Computed values

| crystal | symmetry | case | theory | remark | result |
|---|---|---|---|---|---|
| hexagonal GaN | - | Tc at the Ga position, net spin 1 μB at charge +1 and 0 μB at charge 0 | HSE06 | such values missed their lab check | relaxation energy (charge +1, from the geometry of charge 0) 0.50 eV; Huang Rhys factor (charge +1, from the geometry of charge 0) 8.2; effective phonon energy (charge +1, along the +1/0 configuration coordinate) 54 meV; relaxation energy (charge 0, from the geometry of charge +1) 0.49 eV; Huang Rhys factor (charge 0, from the geometry of charge +1) 8.2; effective phonon energy (charge 0, along the +1/0 configuration coordinate) 52 meV |
| diamond cubic elemental silicon | Fd-3m | Vac$_{\mathrm{Si}}$ center, overall spin moment 1 μB when the defect charge is -1, 0 μB when it is -2 | HSE06 | the spin is unsure; such values missed their lab check | relaxation energy (charge -1, from the geometry of charge -2) 0.22 eV; relaxation energy (charge -2, from the geometry of charge -1) 0.38 eV |
| HfO2 | Pca21 | interstitial H, net spin 1 μB at charge 0 and 0 μB at charge -1, in a metastable form at charge 0 | HSE06 | one charge is never the lowest (negative U); such values missed their lab check | relaxation energy (charge 0, from the geometry of charge -1) 1.83 eV; Huang Rhys factor (charge 0, from the geometry of charge -1) 68; effective phonon energy (charge 0, along the 0/-1 configuration coordinate) 24 meV; relaxation energy (charge -1, from the geometry of charge 0) 2.49 eV; Huang Rhys factor (charge -1, from the geometry of charge 0) 75; effective phonon energy (charge -1, along the 0/-1 configuration coordinate) 31 meV |
| alpha-quartz silicon(IV) oxide | - | Vac$_{\mathrm{O}}$–Sn$_{\mathrm{Si}}$, overall spin moment 1 μB when the defect charge is -1, 0 μB when it is -2 | HISS | the same atoms are lower as another defect; such values missed their lab check | relaxation energy (charge -1, from the geometry of charge -2) 1.36 eV; Huang Rhys factor (charge -1, from the geometry of charge -2) 50; effective phonon energy (charge -1, along the -1/-2 configuration coordinate) 22 meV; relaxation energy (charge -2, from the geometry of charge -1) 1.43 eV; Huang Rhys factor (charge -2, from the geometry of charge -1) 48; effective phonon energy (charge -2, along the -1/-2 configuration coordinate) 24 meV |